First-principles data

ErCu₄Au (F4̄3m, #216), (111) facet, alternative termination / DFT-r2SCAN / surface energy 1.57 J m⁻²